compound & case & functional & remark & segregation energy relative to a substitutional site in bulk RuAl (negative = favorable segregation) [eV] \\
\hline
Ru-for-Al substitution at the Σ5 (310)[001] symmetric tilt grain boundary in RuAl of CsCl type & substituting on the most compressed Al site, one antisite atom per 0.84 nm² & r2SCAN meta-GGA & not checked against measurements & 0.70 \\